r²SCAN run on grain boundary diffusion of Mn along the Σ5 (310)[001] symmetric tilt grain boundary in fcc Ir (remark: this method missed its lab check) finished: ΔE for moving the solute from its most stable bulk Ir site to the segregation site (negative = downhill) = -0.23 eV